Compound & Space group & Theory & Elastic constant C33 [GPa] & Elastic constant C44 [GPa] & Poisson's ratio (Hill average) & Longitudinal speed of sound in a polycrystal [km/s] & Transverse speed of sound in a polycrystal [km/s] & Elastic Debye temperature [K] \\
\hline
francium cesium sodium antimonide (FrCsNaSb) & P$\bar{3}$m1 & HSE06 & 8.39 & 7.48 & 0.241 & 2.008 & 1.174 & 106.7 \\